[HSE06] Ga3BAs4 [P-4m2]: calculated E_gap = 1.20 eV
[optB88-vdW] Sr4B2O6BrCl [P3m1]: calculated E_gap = 3.08 eV